First-principles data

r2SCAN and r2SCAN+rVV10 gives Cs2AgNbSe4 (space group Fddd) a static dielectric constant ε$_{0}$ of 6.7. r2SCAN and HSE06 gives K4IrO4 (space group C2/m) a static dielectric constant ε$_{0}$ of 7.2. r²SCAN predicts that Y3NbO7 (space group P-1) has a static dielectric constant ε$_{0}$ of 37.6. r²SCAN gives Ba3B2N4 (space group P212121) a static dielectric constant ε$_{0}$ of 16.1.